Calculated properties

FePdPt2O6 [Cmmm] | r²SCAN+U | u_rms(Fe) along a at 298 K 0.093 Å | b-axis RMS displacement of Fe at 298 K 0.074 Å | u_rms of Fe along c at 298 K 0.072 Å | u_rms(Pd) along a at 298 K 0.053 Å | b-axis RMS displacement of Pd at 298 K 0.052 Å | u_rms of Pd along c at 298 K 0.062 Å